First-principles data

A complex of germanium incorporated on the aluminum sublattice and an aluminum vacancy (GeAl–VAl) in wurtzite aluminium nitride [P63mc, hexagonal] (charge 0, spin 1, about C1 symmetry, nucleus: Al with 4 N at 1.87 to 1.90 Å, 3.17 Å from the atom with the most spin) was studied in HSE06 (remark: the isotropic part lacks core polarization), where its isotropic ²⁷Al hyperfine coupling a equals -14.1 MHz and its axial ²⁷Al hyperfine coupling b (A∥ = a + 2b) equals 0.48 MHz.
Within r2SCAN on HSE06 geometries, Ga on Al's site next to interstitial H in α-Al2O3 [R-3c] (charge 0, spin 1/2, about C3 symmetry, nucleus: Al with 6 O at 1.85 to 1.99 Å, 2.79 Å from the atom with the most spin, mean of 6 alike) (remark: this charge is never the stable one; the isotropic part lacks core polarization) is found to have an isotropic ²⁷Al hyperfine coupling a of -2.96 MHz and an axial ²⁷Al hyperfine coupling b (A∥ = a + 2b) of 0.65 MHz.